DFT results

Formula & Symmetry & Method & Static dielectric constant & lab value \\
\hline
trigonal SrRhO6I & P312 & r2SCAN & 9.0 & - \\
tetragonal cadmium thiogallate & P-42m & r2SCAN & 8.8 & CdGa2S4 (I-4): static permittivity = 12.3 (in the basal plane, 300 K) \\